When Ba2PrSbO6 in R-3, #148 is calculated with DFT-HSE06 (remark: 4f levels left out), the calculated energy gap is 5.70 eV.
When Ag2GaBS4 in I-4, #82 is calculated with evGW0, the calculated energy gap is 3.06 eV.